First-principles data

Q: What does r²SCAN give for YbCu4Cd (F-43m)?
A: The number of electrons in occupied 4d states per Cd atom is 9.9 and the band center ε_4d − EF of occupied Cd states is -9.13 eV.

Q: What does r²SCAN give for Ta2NiB2 (Immm)?
A: The Vzz(Ta) is 3.68 ×10²¹ V/m², the asymmetry parameter η of the Ta EFG tensor is 0.83, the absolute value of the nuclear quadrupole coupling constant of tantalum is 282 MHz, the frequency of the uppermost Ta NQR line is 56.1 MHz, the Vzz(Ni) is 3.63 ×10²¹ V/m² and the asymmetry parameter η of the Ni EFG tensor is 0.70.

Q: What does r²SCAN give for Y12Fe6In (Im-3)?
A: The Fe–Fe nearest-neighbor distance is 2.19 Å, the dNN(Y–Fe) is 2.78 Å and the dNN(Y–In) is 3.48 Å.

Task: estimate the r²SCAN result for Zr6AuTe2 (P-62m).
Answer: volume-specific absorption cross-section σ_abs/V of a small sphere in H₂O (400–700 nm) 15 μm²/μm³ and volume-specific absorption cross-section σ_abs/V of a small sphere in H₂O (700–1350 nm) 4.5 μm²/μm³

Q: What does r²SCAN give for LaAuAl2 (Cmcm)?
A: The average QTAIM atomic volume of La is 22.2 Å3, the average QTAIM atomic volume of Au is 31.6 Å3 and the average QTAIM atomic volume of Al is 15.5 Å3.

Q: What does r²SCAN give for ScRh6Ga5 (Cmmm)?
A: The real part ε1 of the complex permittivity for 633 nm light is 5.7 and the dielectric loss factor ε″ at 633 nm wavelength is 16.

Q: What does r²SCAN give for ordered ZrGa0.5Al2.5 (Pbam)?
A: The Vzz(Zr) is -0.16 ×10²¹ V/m², the asymmetry parameter η of the Zr EFG tensor is 0.56, the absolute value of the nuclear quadrupole coupling constant of zirconium is 0.693 MHz, the frequency of the uppermost Zr NQR line is 0.197 MHz, the Vzz(Ga) is 6.37 ×10²¹ V/m² and the asymmetry parameter η of the Ga EFG tensor is 0.02.

Q: What does r²SCAN give for NaCl-type ThGe?
A: The ε2^inter(0.5 eV) is 39, the ε2^inter(0.75 eV) is 30, the ε2^inter(1 eV) is 28, the ε2^inter(1.25 eV) is 22, the ε2^inter(1.5 eV) is 18 and the ε2^inter(2 eV) is 13.

Task: estimate the r2SCAN+U+rVV10 result for RbCoRuCl6 (C2).
Answer: me*[100] 12 m₀

Task: estimate the r²SCAN result for Y2PtAuIn4 (Amm2).
Answer: yttrium 4d density of states at the Fermi energy per eV per yttrium atom 0.47, platinum 5d density of states at the Fermi energy per eV per platinum atom 0.13, gold 5d density of states at the Fermi energy per eV per gold atom 0.054, indium 5s density of states at the Fermi energy per eV per indium atom 0.017 and indium 5p density of states at the Fermi energy per eV per indium atom 0.18

Task: estimate the r²SCAN result for GdCuOTe (P4/nmm).
Answer: average on-site plus induced spin moment μs per Gd 7 Bohr magnetons

Task: estimate the r²SCAN result for Sc2PS (R-3m).
Answer: average volume per atom 18.3 Å³ per atom